{"compound": "tetragonal RbSrSb", "space_group": "P4/nmm, tetragonal", "method": "PET-OMat-S+D3(BJ) (machine-learned potential)", "compression modulus [GPa]": 17}
{"compound": "orthorhombic Cr2CoC", "space_group": "Pnma, orthorhombic", "method": "MACE-MPA-0 (machine-learned potential)", "compression modulus [GPa]": 243}
{"compound": "Ni12Sn3Bi", "space_group": "P4/mmm", "method": "PBEsol", "compression modulus [GPa]": 184}
{"compound": "tetragonal Fe4Co3Ni9", "space_group": "P-4m2, tetragonal", "method": "EAM (force field)", "compression modulus [GPa]": 160}